Crystal, Symmetry, Theory, Bulk modulus K [GPa]
ordered Rb₀.₅Cs₀.₅IO₃, Pm, r²SCAN, 24
MgAgBi, P4/nmm, WC, 56
ordered CdS₀.₂₅Se₀.₅Te₀.₂₅, P-4m2, PBEsol+D3(BJ)-ATM, 56
V₄CN, P-3m1, HSE, 267
Ag2CuRu, P4mm, HSE, 141
Hf₂GaC, R-3m, GGA-PBEsol, 147
Cd5S3Te2, I-4m2, GGA-PBEsol, 52
Rb₃AuI₂, I4/mmm, HSE, 10
FeAgO₄, I-4, GGA-PBEsol, 18
HfPdSi, Pnma, GGA-PBEsol, 186
ordered Cd₀.₅Hg₀.₂₅Zn₀.₂₅S, P-4m2, GGA-PBEsol, 65
ordered GaP₀.₄As₀.₆, C2, GFN1-xTB (tight binding), 61
Sr₂PtAuZn₂Si₄, C222, PET-OMat-S (machine-learned potential), 81
Mg₂Sc₆O, Fm-3m, HISS, 66
Li4GaBr5, I4/m, GGA-PBEsol, 27
V₃TaRu₂, P4/mmm, PET-OMAD-S (machine-learned potential), 225
AuIn2, Fm-3m, r²SCAN, 67
Cs₄BeSb₂, R-3m, MACE-MPA-0 (machine-learned potential), 12
Hf₂Zr₃Cu, P4/mmm, PET-OMat-S (machine-learned potential), 94
Cu₂ZnGeSe₂Te₂, Fmm2, GGA-PBEsol, 62
AlSn₃Cu₂, Fmm2, PET-OMat-S (machine-learned potential), 62
LuMo₅, P4/mmm, GGA-PBEsol, 194
In₆P₂AsSb₃, P3m1, PET-OMat-S (machine-learned potential), 42
Ge2Sn4SiC, Amm2, PET-MAD-S 1.6 (machine-learned potential), 58
ScHf₃N₂S₂, P3m1, SevenNet-0 (machine-learned potential), 148
Mn₂Fe, C2/c, r²SCAN, 315
ordered In₀.₇₅Al₀.₂₅Sb₀.₂₅As₀.₇₅, Pmm2, DFT-LDA, 58
HfSn₂PtS₈, C2/m, BEEF-vdW, 40
Cr₄Ga, I4/m, GGA-PBEsol, 244
MoNi₂, Cmcm, MACE-MPA-0 (machine-learned potential), 238
HfTa₂Al₄, I4/mmm, HSE, 147
Mg2Au3Zn3, Amm2, GGA-PBEsol, 105